DFT results

| Compound | Symmetry | System | Functional | Remark | Result |
|---|---|---|---|---|---|
| Cu-Al compound CuAl7 | No. 12 | - | GGA-PBEsol | - | average DOS within approximately ±0.4 eV of the Fermi level 0.373 states/eV per atom |
| Br1 Ca1 P1 Sr1 | No. 123 | (110) face, d_slab = 6.1 Å | HSE | - | ionization potential (IP) 3.92 eV |
| Ti-W-Mo-Al compound TiWMo2Al12 | No. 2 | - | revTPSS | doubtful: it includes the strain energy of another functional's geometry | E_f -0.29 eV per atom |
| CrSi2-type TaGe2 | - | (0001) face, d_slab = 11.3 Å | optB88-vdW | - | electron work function 4.51 eV |